First-principles data

Within r²SCAN+DMFT at 600 K with a fixed double counting, paramagnetic, with an assumed rate for phonons, MnCu7 (Fm-3m) (double counting: fixed, bands: r2scan, kelvin: 600) is found to have a thermopower at 600 K from DMFT of 45 μV K⁻¹.
Within r²SCAN+DMFT at 600 K with a fixed double counting, paramagnetic, with an assumed rate for phonons, Co7As (Fm-3m) (double counting: fixed, bands: r2scan, kelvin: 600) (remark: with mostly assumed scattering) is found to have a thermopower at 600 K from DMFT of 17 μV K⁻¹.
TaFe2Ru9Ga6 (P-31m) (double counting: fixed, bands: r2scan, kelvin: 600) was studied in r²SCAN+DMFT at 600 K with a fixed double counting, paramagnetic, with an assumed rate for phonons (remark: sensitive to the assumed scattering), where its thermopower at 600 K from DMFT equals 33 μV K⁻¹.
MnAg2 (Immm) (double counting: fixed, bands: r2scan, kelvin: 600) was studied in r²SCAN+DMFT at 600 K with a fixed double counting, paramagnetic, with an assumed rate for phonons, where its thermopower at 600 K from DMFT equals 49 μV K⁻¹.
Within r²SCAN+DMFT at 600 K, paramagnetic, with an assumed rate for phonons, V6O7 (R-3) (double counting: following, bands: r2scan, kelvin: 600) is found to have a thermopower at 600 K from DMFT of 89 μV K⁻¹.
Within r²SCAN+DMFT at 600 K with a fixed double counting, paramagnetic, with an assumed rate for phonons, Nb3MnFe4Sb4 (P-43m) (double counting: fixed, bands: r2scan, kelvin: 600) (remark: sensitive to the assumed scattering) is found to have a thermopower at 600 K from DMFT of 34 μV K⁻¹.